Calculated properties

MnC2O6 in R-3, sheet, 1 layer by rVV10 => ionisation energy 7.79 eV
In2GaAsSb2 in I-4m2, (100) surface, 4.4 Å film by hybrid DFT (HSE06) => ionisation energy 5.12 eV
Tl2ReBr6 in C2/m, sheet, 1 layer by HSEsol (remark: not the ground state) => ionisation energy 6.71 eV
CdF₂ (110) surface in P4₂/mnm, no. 136, 10.8 Å thin film by hybrid DFT (HSE06) => ionisation energy 9.22 eV; vs measured: CdF2 (Fm-3m): ionisation energy 11.7 eV (photoemission threshold, UPS)
ordered Mg₀.₄Cd₀.₆S (100) surface in I4̄m2, no. 119, 8.2 Å thin film by DFT (r2SCAN) => ionisation energy 6.39 eV
Ba₃SiO (001) surface in Pnma, no. 62, 11.1 Å thin film by HISS => ionisation energy 1.76 eV
BaBF₅ (100) surface in Pmn2₁, no. 31, 12.4 Å thin film by PBEsol+D3 => ionisation energy 7.86 eV
TlAsTe₂ (112̄0) surface in R3m, no. 160, 4.2 Å thin film by DFT (PBEsol) => ionisation energy 4.73 eV
Na2TlPO4 in I-42m, (100) surface, 8.4 Å film by PBEsol+D3(BJ) => ionisation energy 5.34 eV
AlIn₂As₂Sb (100) surface in I4̄m2, no. 119, 8.6 Å thin film by DFT (PBEsol) => ionisation energy 4.71 eV
SbAt3 in R-3, sheet, 2 layers by r²SCAN+D3(BJ) => ionisation energy 5.79 eV
LiO₂ (001) surface in Pbca, no. 61, 11.0 Å thin film by vdW-DF3-opt1 => ionisation energy 5.09 eV